First-principles data

formula & symmetry & system & functional & result \\
\hline
monoclinic Zn$_{3}$(AsO$_{4}$)$_{2}$ & #14 & (011)-oriented surface & the study of adsorption in HSE06+D4 (starting from r2SCAN's structures) & HSE06-D4 adsorption energy of OH 1.99 eV \\
orthorhombic Sr$_{3}$Ni$_{2}$In$_{3}$ & #63 & spin polarisation off & r2SCAN meta-GGA & formation energy -0.33 eV atom⁻¹ \\
tetragonal MgInGaTe$_{4}$ & #82 & - & the study of doping limits (r2SCAN+rVV10, against HSE06's band edges) & E$_{C}$ − E$_{F}$ at the n-type doping limit 0.67 eV; Fermi-level limit for hole doping, measured upward from the top of the valence band 0.74 eV; minimum of the electron and hole doping limits 0.67 eV \\
tetragonal TaPd$_{6}$Ag & #123 & - & r2SCAN meta-GGA & total magnetic moment per atom 0.00 μB per atom \\
triclinic Cu$_{2}$VO$_{3}$(AsO$_{4}$) & #2 & - & r2SCAN+U+rVV10 & formation energy -1.48 eV atom⁻¹ \\
Han purple (BaCuSi$_{2}$O$_{6}$) & #139 & - & r2SCAN meta-GGA & bulk modulus 86 GPa \\
tetragonal SmCuSb$_{2}$ & #129 & - & r2SCAN meta-GGA & volume 23.5 Å³ per atom \\
Ca16BiAl23O52 & I-4, tetragonal & - & r2SCAN meta-GGA & volume 14.9 Å³ per atom \\